Task: estimate the r²SCAN+rVV10 result for a short-circuited capacitor of tetragonal P4mm BaTiO$_3$ (001) between a SrO-terminated SrRuO$_3$(001) bottom electrode and an Ir(001) top electrode (17 cation planes thick, ending in TiO2, cubic perovskite SrRuO3 and fcc Ir strained to fit the film, abrupt single-domain model, polarized away from the top interface, reached by spontaneous reversal from the opposite polarity, planes counted from the interface that the polarization points away from) (remark: not checked against measurements).
Answer: layer-projected DOS at the Fermi energy, cation layer 13 0.00022 per eV per cation, layer-projected DOS at the Fermi energy, cation layer 14 2.1e-05 per eV per cation, layer-projected DOS at the Fermi energy, cation layer 15 0.0030 per eV per cation, layer-projected DOS at the Fermi energy, cation layer 16 0.0012 per eV per cation and layer-projected DOS at the Fermi energy, cation layer 17 0.058 per eV per cation